Crystal & Symmetry & Functional & Remark & Result \\
\hline
BaIrF6 & R-3m & r²SCAN+SOC & - & largest spin moment on one atom 0.382 μB; largest orbital moment on one atom, in size 0.569 μB \\
AuCrO$_2$ (gold chromium oxide) & R$\bar{3}$m & HSE06 & not the ground state & largest spin moment on one atom 2.645 μB \\